DFT results

[DFT (r2SCAN)] hcp Ru(10-10) roughened by a compact island of about half a monolayer of its own atoms, as-cut d12 = 0.78 Å, 92 Å² surface cell (remark: not checked against measurements): share of surface-reflected electrons that conserve k∥ = 0.34, fraction of electrons reflected into a different band = 0.61